r2SCAN+rVV10 gives Na(100) [Im$\bar{3}$m] on ScPt$_3$(100) [Pm$\bar{3}$m] a separation work of 1.82 J m⁻², a shortest interatomic distance across the interface of 2.77 Å and a junction contact potential of -2.58 eV. r2SCAN+rVV10 gives I4/mmm SrO2(001) on F-43m BN(100), fit 2 a separation work of 3.34 J m⁻², a shortest interatomic distance across the interface of 1.28 Å and a dipole-induced potential shift at the interface of -0.0722 eV. r2SCAN+rVV10 predicts that NiMnSb(110) [F$\bar{4}$3m] on XeIF$_7$(112) [I4/m] (remark: this method failed a lab check: work of separation) has a separation work of 1.92 J m⁻². r2SCAN+rVV10 predicts that SrS$_2$(001) [I4/mcm] on BaS(100) [Fm$\bar{3}$m] has a separation work of 0.383 J m⁻², a shortest interatomic distance across the interface of 3.29 Å and a dipole-induced potential shift at the interface of 0.426 eV. r2SCAN+rVV10 gives Au(111) [Fm$\bar{3}$m] on Ru$_4$Si$_3$(001) [Pnma] a separation work of 2.97 J m⁻², a shortest interatomic distance across the interface of 2.46 Å and a junction contact potential of 0.564 eV. r2SCAN+rVV10 gives PbS(100) [Fm$\bar{3}$m] on SiC(110) [F$\bar{4}$3m] a separation work of 1.28 J m⁻², a shortest interatomic distance across the interface of 1.85 Å and a dipole-induced potential shift at the interface of -1.27 eV. r2SCAN+rVV10 predicts that CrSBr(001) [Pmmn] on WSe$_2$(0001) [P6$_3$/mmc] has a separation work of 0.223 J m⁻², a shortest interatomic distance across the interface of 3.59 Å and a dipole-induced potential shift at the interface of 0.366 eV. r2SCAN+rVV10 predicts that F-43m BN(110) on Fm-3m PbSe(110) has a separation work of 0.471 J m⁻², a shortest interatomic distance across the interface of 2.40 Å and a dipole-induced potential shift at the interface of 0.825 eV. r2SCAN+rVV10 gives CaS(100) [Fm$\bar{3}$m] on Ca$_2$Si(001) [Pnma] a separation work of 0.778 J m⁻², a shortest interatomic distance across the interface of 2.80 Å and a dipole-induced potential shift at the interface of -0.299 eV. r2SCAN+rVV10 predicts that CdS(110) [F$\bar{4}$3m] on Sr$_2$Ta$_2$O$_7$(010) [Cmcm], lattice match 2 has a separation work of 0.418 J m⁻², a shortest interatomic distance across the interface of 2.28 Å and a dipole-induced potential shift at the interface of 0.502 eV. r2SCAN+rVV10 gives BaTiF$_6$(01$\bar{1}$2) [R$\bar{3}$m] on BaSnO$_3$(110) [Pm$\bar{3}$m] a separation work of 1.57 J m⁻², a shortest interatomic distance across the interface of 1.73 Å and a dipole-induced potential shift at the interface of -0.759 eV. r2SCAN+rVV10 predicts that F-43m InSb(111)A on R-3m MgB9N(0001) has a separation work of 1.23 J m⁻², a shortest interatomic distance across the interface of 2.26 Å and a dipole-induced potential shift at the interface of -0.471 eV.